Calculated properties

TiW₄ (100) surface (C2/m), 6.5-Å-thick slab; DFT-PBE; density of electronic states g(E) within roughly 0.2 eV on either side of the Fermi level: 1.261 states/eV per atom